Q: What does r2SCAN meta-GGA give for B on Ga's site next to interstitial H in zinc-blende GaAs (F-43m) (charge 0, C3v symmetry, local vibrational mode: the 4th highest of 4)?
A: The Δω_harm (H→D at the defect) is -16.7 cm⁻¹, the harmonic frequency ratio r = ω(H)/ω(D) for deuterium substitution of the defect's hydrogen is 1.035 and the harmonic vibrational frequency shift on substituting ¹⁰B for the defect's ¹¹B is 20.7 cm⁻¹.

Q: What does r2SCAN meta-GGA give for Hf on the Si site next to C on the Si site (Hf_{Si}–C_{Si}) in α-quartz SiO₂ (charge 0, C1 symmetry, local vibrational mode: the 4th highest of 5, in a phonon gap) (remark: its lab check passed, but had no case like this; the structure may be metastable in r2SCAN)?
A: The harmonic vibrational frequency shift on substituting ¹³C for the defect's ¹²C is -14.1 cm⁻¹.

Task: estimate the r2SCAN meta-GGA result for C on the O site next to C on the O site (C_{O}–C_{O}) in monoclinic ZrO₂ (P2₁/c, no. 14) (charge 0, at a 4-fold site of O and a 3-fold site of O, C1 symmetry, local vibrational mode: the only one, mainly a stretch of C-C) (remark: its lab check passed, but had no case like this).
Answer: Δω_harm (¹²C→¹³C at both defect C atoms) -53.6 cm⁻¹

Q: What does r2SCAN meta-GGA give for C on the Al site (C_{Al}) in corundum (Al₂O₃) (charge +1, C3 symmetry, local vibrational mode: the highest of 2, 2-fold degenerate) (remark: its lab check passed, but had no case like this)?
A: The harmonic vibrational frequency shift on substituting ¹³C for the defect's ¹²C is -41.0 cm⁻¹.

Q: What does r2SCAN meta-GGA give for an interstitial H atom next to Mg on the Hf site (Hᵢ–Mg_{Hf}) in monoclinic HfO₂ (charge -1, C1 symmetry, local vibrational mode: the 2nd highest of 3, a bend or wag of H across its bond to O)?
A: The Δω_harm (H→D at the defect) is -325.0 cm⁻¹ and the harmonic frequency ratio r = ω(H)/ω(D) for deuterium substitution of the defect's hydrogen is 1.383.

Task: estimate the r2SCAN meta-GGA result for an interstitial H atom next to substitutional B (Hᵢ–B_{C}) in diamond (C) (charge 0, C1 but nearly Cs symmetry, local vibrational mode: the highest of 3, an asymmetric C-H-B stretch).
Answer: Δω_harm (H→D at the defect) -754.9 cm⁻¹, harmonic frequency ratio r = ω(H)/ω(D) for deuterium substitution of the defect's hydrogen 1.369 and harmonic vibrational frequency shift on substituting ¹⁰B for the defect's ¹¹B 4.8 cm⁻¹

Q: What does r2SCAN meta-GGA give for an interstitial H atom (Hᵢ) in 3C-SiC (F-43m, no. 216) (3C polytype, charge +1, Cs symmetry, local vibrational mode: the highest of 2, mainly a stretch of C-H)?
A: The Δω_harm (H→D at the defect) is -724.7 cm⁻¹, the harmonic frequency ratio r = ω(H)/ω(D) for deuterium substitution of the defect's hydrogen is 1.358 and the ¹²C→¹³C isotope shift of the harmonic frequency for one C atom 1.11 Å from the defect's H is -8.3 cm⁻¹.

Task: estimate the r2SCAN meta-GGA result for an interstitial H atom next to In on the Sn site (Hᵢ–In_{Sn}) in rutile SnO₂ (P4₂/mnm, no. 136) (charge 0, C1 symmetry, local vibrational mode: the 2nd highest of 3, a bend or wag of H across its bond to O).
Answer: Δω_harm (H→D at the defect) -316.9 cm⁻¹, harmonic frequency ratio r = ω(H)/ω(D) for deuterium substitution of the defect's hydrogen 1.371 and harmonic wavenumber shift Δν for ¹⁸O-for-¹⁶O substitution at one oxygen atom 0.98 Å from the defect's hydrogen -2.3 cm⁻¹